Simulation summary

[HSE06] baddeleyite (ZrO2), Ni_Zr, charge-state-specific ground-state geometry (remark: not checked against measurements): relaxation volume (charge -2, Fermi level at the valence band top) = 0.5 Å³, relaxation volume (charge -2, Fermi level at the conduction band bottom) = 1.6 Å³
[r2SCAN] Al3Sc (space group No. 221), H_i (remark: another form has nearly the same energy): relaxation volume (216-site supercell) = 2.9 Å³, distance from the defect atom to the nearest Al atom = 1.82 Å, Bader charge of the H defect atom = -1.11 e
[HSE06] AlN, V_Al-Sn_Al associate, lowest-energy structure on the migration pathway (remark: a rival form or path lies close; not checked against measurements): relaxation volume (charge -2, Fermi level at the valence band top) = 12.2 Å³, relaxation volume (charge -2, Fermi level at the conduction band bottom) = -1.8 Å³
[HSE06] beta-Ga2O3 (space group C2/m), C on O's site, in its lowest form at each charge (remark: not checked against measurements): relaxation volume (charge 0) = 5.8 Å³, slope of the formation energy with tensile biaxial strain in the (001) plane (charge 0) = -245 meV/%, slope of the formation energy with tensile strain under uniaxial stress along [100] (charge 0) = -100 meV/%
[HSE06] cubic Y2O3 (space group Ia-3), Zn on Y's site, in its lowest form at each charge (remark: not checked against measurements): relaxation volume (charge -1, Fermi level at the valence band top) = -5.0 Å³, relaxation volume (charge -1, Fermi level at the conduction band bottom) = -9.7 Å³, slope of the formation energy with tensile biaxial strain in the (001) plane (charge -1, Fermi level at the valence band top) = 48 meV/%, slope of the formation energy with tensile strain under uniaxial stress along [110] (charge -1, Fermi level at the valence band top, minimum over orientations) = 3 meV/%, slope of the formation energy with tensile strain under uniaxial stress along [110] (charge -1, Fermi level at the valence band top, maximum over orientations) = 36 meV/%
[r2SCAN] 4H-SiC (space group No. 186), Ir_i, charge-state-specific ground-state geometry (remark: not checked against measurements): relaxation volume (charge +1, Fermi level at the valence band top) = 21.4 Å³, relaxation volume (charge +1, Fermi level at the conduction band bottom) = 21.7 Å³, slope of the formation energy with tensile biaxial strain in the (001) plane (charge +1, Fermi level at the valence band top) = -560 meV/%, slope of the formation energy with tensile strain under uniaxial stress along [100] (charge +1, Fermi level at the valence band top, minimum over orientations) = -234 meV/%, slope of the formation energy with tensile strain under uniaxial stress along [100] (charge +1, Fermi level at the valence band top, maximum over orientations) = -220 meV/%
[DD-r²SCAN] GaN, Na_Ga, charge-state-specific ground-state geometry (remark: not checked against measurements): relaxation volume (charge 0) = 8.7 Å³, slope of the formation energy with tensile biaxial strain in the (001) plane (charge 0) = -170 meV/%, slope of the formation energy with tensile strain under uniaxial stress along [100] (charge 0) = -57 meV/%
[r2SCAN] hafnon (HfSiO4), V_Hf, charge-state-specific ground-state geometry (remark: a doubtful state; not checked against measurements): relaxation volume (charge -4, Fermi level at the valence band top) = 13.1 Å³, relaxation volume (charge -4, Fermi level at the conduction band bottom) = -2.8 Å³, slope of the formation energy with tensile biaxial strain in the (001) plane (charge -4, Fermi level at the valence band top) = -175 meV/%, slope of the formation energy with tensile strain under uniaxial stress along [100] (charge -4, Fermi level at the valence band top) = -83 meV/%